Computed values

Crystal & Case & Functional & Remark & Result \\
\hline
amorphous InGaZnO4 with a low mass density of 5.24 g cm⁻³ & O atom (bonded to 2 In, 1 Ga and 1 Zn; 3.21 Å from the defect) at interstitial H (charge -1; as a hydroxyl; nearest metals Zn at 2.6 Å, In at 2.7 Å, In at 2.7 Å, Ga at 3.0 Å and Ga at 3.3 Å) & LAK on r2SCAN geometries & such values missed their lab check; a learned potential made the glass; metals trap two of the electrons, and in HSE06 such forms are almost never as stable as charge +1; includes a lasting rearrangement of the glass & C_Q(¹⁷O) 3.60 MHz \\
the reaction C2H2* + O* → CHC* + OH* on Ru(0001) & - & r2SCAN+rVV10//rev-vdW-DF2 & the same calculation in rev-vdW-DF2 missed its lab check & activation barrier from reactants adsorbed at infinite separation 1.92 eV \\
α-cristobalite SiO2(101) with 4.9 single silanols per nm² & etch step (*O)SnF3 + HF(g) + H2O(g) → *OH + H2O(g) + SnF4(g) (HF breaking the last Sn-O back bond, with H2O as the proton's relay; once the site has reacted with 2 HF; Sn in place of the reacting Si atom; the site also has a dative bond to *OH), 1.63 nm² cell & r2SCAN+rVV10 & not checked against measurements & reaction energy from separated reactants to separated products at the most favorable site found 1.05 eV \\
C54 TiSi2(001) with one adsorbed Si atom per cell & 157 Å² surface cell, with a the shortest axis and c the longest & r2SCAN + Boltzmann transport & this method missed its lab check on pure metals; the bare face reconstructs in this cell & degree of diffuse electron scattering, 1 - p (0 when purely specular) 0.449; resistivity size-effect coefficient per surface, Δρ × t, thick-film limit, average over current directions 7.38 μΩ cm nm; resistivity increase due to surface scattering times film thickness, per surface, for thick films carrying current along [100] 7.48 μΩ cm nm; resistivity increase due to surface scattering times film thickness, per surface, for thick films carrying current along [010] 7.28 μΩ cm nm; diffuse scattering cross-section per defect, σ_diff 29.3 Å²; rise in ρd above the clean-surface value, normalised to one defect per nm² 4.81 μΩ cm nm \\
OH-covered monoclinic HfO2(-111) (2.3 terminal OH nm⁻², 2.3 bridging OH nm⁻²) & band of the bend of OH bonded to Hf (one mode per cell) at the reacting site before the step O-H* + SiMe3(NMe2) → O-SiMe3* + HNMe2, 1.3 nm² cell & DFT (PBEsol) & not checked against measurements; rough, from few k-points & per-cell infrared absorption intensity summed over x and y in the surface plane 85 km/mol \\
clean stepped Si(001)-2×1 with rebonded SB steps & reaction AsH3(g) → AsH2* + H* (dissociative adsorption) at two neighbouring rebonded atoms at a step's foot (bare Si and bare Si), 4.73 nm² cell & r2SCAN+rVV10 & the steps were kept buckled, though a level form with spins is lower in some methods & d(As–Si) at the TS (bond formed) 2.94 Å; d(H–Si) at the TS (bond formed) 1.97 Å; d(As–H) at the TS (bond cleaved) 1.71 Å; lower bound on the imaginary vibrational wavenumber of the transition state 442 cm^-1 \\
an O vacancy near the interface of Al2O3 on cation-terminated In0.5Ga0.5As(001) & 3.3 Å into the amorphous Al2O3 from interface 2, the lower cation-terminated (001) face of In0.5Ga0.5As against Al2O3, at a site bonded to 3 Al & HSE06 hybrid DFT & one site in one model; one charge is only metastable; a nearby site is lower; a lower state of another sort isn't counted; a lower structure may be missing; this method missed its lab check; includes rebonding & mass-weighted structural difference between the equilibrium geometries in charge states +2 and +1 10.2 amu^½ Å \\
vacuum-separated Hf0.5Zr0.5O2 (011) slab containing 8 cation planes and constructed from the non-centrosymmetric orthorhombic structure (space group Pca2_1) & polar axis c, Hf and Zr in alternate planes, with 3 HCl taken up on each face per 37 Å² cell & r2SCAN+rVV10 & not checked against measurements; it may have no barrier to the lower form; only metastable & cation sublattice layer spacing L7–L8 (L1 at the positive face of the polarization P) 1.875 Å \\
Ge dangling bond with two Ge and one O back bonds near the Ge(001)/GeO2 interface & 0.9 Å into the Ge from interface 1, total charge 0, reaction: Ge• + H2 → Ge-H + H & r2SCAN meta-GGA & one path at one site in one model; the released atom ends up bonded, not free; not checked against measurements & initial-state energy relative to the isolated neutral dangling bond and gas-phase H2 0.38 eV; relative energy of the transition state (zero: separated neutral dangling bond and H2 gas molecule) 1.68 eV; E(separated products) − E(separated reactants) 1.70 eV \\
gaseous AlMe2(OSiH3) & name: dimethyl(siloxo)aluminium & binary-encounter-Bethe (BEB) theory on Hartree-Fock orbitals with an ωB97M-V threshold & not checked against measurements & peak total electron-impact ionisation cross-section 13.9 Å²; E(σ_max) for electron-impact ionization 72 eV \\